| compound | symmetry | case | method | remark | result | experimental value |
|---|---|---|---|---|---|---|
| Ti7NbC4 | R3m, No. 160 | - | SevenNet-l3i5 (machine-learned potential) | - | C44 63.86 GPa | - |
| Ti3NbC2 | Imm2 | neutral Nb vacancy, 24-atom cell, from the pure elements | PET-OMAD-S (machine-learned potential) | - | ΔE_f 4.43 eV | - |
| CuGaBr4 | P2/m, No. 10 | nanosheet, 2-layer-thick film | HSE06 | - | computed lowest direct bandgap 1.712 eV | - |
| Sc2InGaO6 | P-3m1 | neutral Ga-on-Sc antisite, 30-atom cell, from the pure elements | PW91 | doubtful: it includes the strain energy of another functional's geometry | ΔE_f 3.87 eV | - |
| ordered CdIn1.5Ga0.5O4 | R-3m, No. 166 | neutral antisite gallium on the indium sublattice (Ga(In)), 28-atom supercell, referenced to the pure elements | MACE-MPA-0 (machine-learned potential) | - | ΔE_f -0.46 eV | - |
| TiSnSe4 | P-3m1, No. 164 | substitutional aluminum impurity at the titanium site (Al(Ti)), +1% biaxial strain in the (0001) plane, 1/4 doping | LDA | - | density of states within about 0.4 eV of the Fermi energy 0.264 states/eV per atom | - |
| ZrPdSn | F-43m, No. 216 | neutral oxygen at an interstitial site (O(i)), 24-atom simulation cell | PBE | - | computed largest energy gap near the Fermi level 0.202 eV; computed HOMO-LUMO gap 0.202 eV | - |
| Au5Ag | C2/m | - | PBE | - | average volume per atom 17.9 Å^3/atom | - |
| LuH3O3 | P63, No. 173 | substitutional strontium impurity at the lutetium site (Sr(Lu)), substitution level 1/4 | r2SCAN | - | cell spin magnetic moment 0.958 μB; maximum atom-resolved spin moment 0.082 μB | - |
| WC-type niobium nitride | - | (11-20)-oriented surface, 4.4 Å thick layer | PBEsol | - | density of states within about 0.2 eV of the Fermi energy 0.893 states/eV per atom | - |
| zinc oxide | P42/mnm, No. 136 | (100)-oriented surface, 5.6 Å thick layer | PBE0@PBE | - | ionisation energy 7.25 eV | ZnO (P63mc): ionisation energy 7.3 eV (n-type, photoelectric emission) |
| w-boron nitride | P63mc, No. 186 | (10-10)-oriented surface, 15.5 Å thick layer | PBE | - | ionisation energy 6.44 eV | - |
| WTeSe | C2/m | sheet, 2 layers | rev-vdW-DF2 | - | computed lowest direct bandgap 1.188 eV | - |
| LaNi2P2 | I4/mmm, No. 139 | (100)-oriented surface, 7.9 Å thick layer | r2SCAN | - | γ_surf 1.23 J/m² | - |
| NbVN2 | P-6, No. 174 | - | PBEsol | - | average volume per atom 10.3 Å^3/atom | - |
| ordered Sn0.5Ge1.5SiN4 | Pm, No. 6 | neutral vacant germanium site (Vac(Ge)) (site 1 of 3), 28-atom simulation cell | PBEsol | - | cell spin magnetic moment 3.999 μB; maximum atom-resolved spin moment 0.957 μB | - |